First-principles data

formula  space group  functional  result
C10H11ClO2  P-1, #2  r2SCAN+rVV10  elastic constant (C11) 15.1 GPa; elastic constant (C12) 9.7 GPa; elastic constant (C13) 5.1 GPa; elastic constant (C22) 21.0 GPa; elastic constant (C23) 7.1 GPa; elastic constant (C33) 45.6 GPa
hafnium oxide (Hf3O)  P6322, #182  r2SCAN  elastic constant (C11) 248 GPa; elastic constant (C12) 125 GPa; elastic constant (C13) 101 GPa; elastic constant (C33) 288 GPa; elastic constant (C44) 101 GPa
Lu3BC3  Cmcm, #63  r2SCAN  elastic constant (C11) 284 GPa; elastic constant (C12) 54.5 GPa; elastic constant (C13) 48.7 GPa; elastic constant (C22) 271 GPa; elastic constant (C23) 92.7 GPa; elastic constant (C33) 235 GPa
barium aluminum silicide (Ba2Al3Si)  Pmm2, #25  r2SCAN  elastic constant (C44) 29.8 GPa; elastic constant (C55) 41.2 GPa; elastic constant (C66) 30.4 GPa
TiP2S6  R3, #146  r2SCAN+rVV10  elastic constant (C11) 78.6 GPa; elastic constant (C12) 22.0 GPa; elastic constant (C13) 2.3 GPa; elastic constant (C33) 30.3 GPa; elastic constant (C44) 7.8 GPa; elastic constant (C14) -0.4 GPa
Hf-Ti-Co-Rh compound HfTiCoRh  F-43m, #216  r2SCAN  elastic constant (C11) 262 GPa; elastic constant (C12) 129 GPa; elastic constant (C44) 68.1 GPa
BiNb2O6  C2/m  r2SCAN  elastic constant (C44) 46.5 GPa; elastic constant (C55) 78.1 GPa; elastic constant (C66) 34.7 GPa; elastic constant (C15) 22.4 GPa; elastic constant (C25) 0.5 GPa; elastic constant (C35) -3.6 GPa
Y-Pd-Al compound Y3Pd2Al4  C2/m, #12  r2SCAN  elastic constant (C11) 151 GPa; elastic constant (C12) 70.3 GPa; elastic constant (C13) 41.0 GPa; elastic constant (C22) 158 GPa; elastic constant (C23) 68.2 GPa; elastic constant (C33) 134 GPa